Calculated properties

At the LAK on r²SCAN geometries level, an O atom (neighbours Zn at 1.87 Å (which has 3 O), Ga at 1.94 Å (5 O), In at 2.16 Å (6 O), In at 2.56 Å (5 O); 2.57 Å from the defect) at an O vacancy (charge +1; the missing O was bonded to 2 In and 1 Zn; nearest metals Zn at 1.9 Å, In at 2.0 Å, In at 2.0 Å, Ga at 3.3 Å and Zn at 3.6 Å) in a-InGaZnO4 (cooling rate 3 K/ps) (remark: a learned potential made the glass; this form is never the stable one in HSE06) shows a net s spin on the atom (in its PAW sphere) of 0.006 electrons and a net p spin on the atom (in its PAW sphere) of 0.047 electrons.